DFT results

Crystal, Theory, Distance to the nearest Rh atom (at its lowest site) [Å], Height above the clean surface's outermost atom (at its lowest site) [Å], Bader charge (at its lowest site) [e], Magnitude of its Hirshfeld spin moment (at its lowest site) [μB]
single Ag adatom on the Rh(110) surface, PBEsol, 2.72, 1.47, 0.03, 0.00